{"compound": "monoclinic ScAl7N8", "space_group": "Cm, no. 8", "system": "aluminum-on-nitrogen antisite, Wyck. 4b, frac. coords. 0.03 0.26 0.18", "method": "DD-RSH-CAM", "remark": "further charges may be stable", "charge-state transition level (0/1−) referenced to the VBM [eV]": 5.77, "charge-state transition level (0/1−) under the CBM [eV]": 0.30}
{"compound": "monoclinic CuPt2S4", "space_group": "P2/m, no. 10", "system": "phosphorus substituting for sulfur, Wyckoff 4o, x = 0.28, y = 0.27, z = 0.23, most favourable growth conditions for forming this defect", "method": "r²SCAN with HSE06 band edges", "E_f(q = 0, E_F = E_VBM) [eV]": 1.73, "E_f(q = -1, E_F = E_VBM) [eV]": 1.76}
{"compound": "chalcopyrite AISe", "space_group": "I-42d, no. 122", "system": "neutral selenium vacancy, selenium-rich environment", "method": "r²SCAN+rVV10", "defect formation energy [eV]": 2.1}
{"compound": "V0.5Nb0.5Al3", "space_group": "I4/mmm, no. 139", "system": "random substitutional alloy", "method": "r2SCAN", "⟨d_NN(Nb–Al)⟩ [Å]": 2.80, "⟨d_NN(V–Al)⟩ [Å]": 2.76}
{"compound": "orthorhombic Hf3AlN", "space_group": "Cmcm, no. 63", "system": "(1 3 0) face, top layer Al, then 3 Hf", "method": "r2SCAN", "workfunction [eV]": 3.9}
{"compound": "tetragonal LaPd4Pt2", "space_group": "I4/mmm, no. 139", "system": "(1 1 0) face, top layer LaPd2, then Pd", "method": "r2SCAN", "workfunction [eV]": 3.6}
{"compound": "BeO", "space_group": "P42/mnm", "system": "interstitial H, in the growth that favours it most", "method": "r²SCAN with HSE06 band edges", "E_f(q = +1, E_F = E_VBM) [eV]": -1.38, "E_f(q = 0, E_F = E_VBM) [eV]": 4.63, "E_f(q = -1, E_F = E_VBM) [eV]": 9.71}
{"compound": "rhombohedral Y6MoO12", "space_group": "R-3, no. 148", "system": "migration of the oxygen vacancy, ion charge: -2, path: the easiest that leads in all three directions", "method": "r²SCAN on a learned potential's paths", "remark": "The barrier in all three directions came out 0.07 eV below that of the easiest path, which can't be so. The two calculations differ in their size corrections or in the hops that they took to DFT, and both are that unsure", "E_m (3D) [eV]": 0.76}